SiO2(101) (α-cristobalite, single SiOH: 4.9 nm⁻²), surface O atom (bonded to Si, and to Mo of the adsorbate; 0.1 Å above the adsorbate-free surface's top heavy atom) beside the adsorbed product of the step O-MoOCl3* + H2O → O-MoOCl2(OH)* + HCl (earlier: MoOCl4 binds at O-H and loses Cl as HCl), θ = 0.61 nm⁻²; r²SCAN+rVV10 (remark: the product may have lower forms); bond length O-Si 1.63 Å; bond length O-Mo (to the adsorbate) 1.88 Å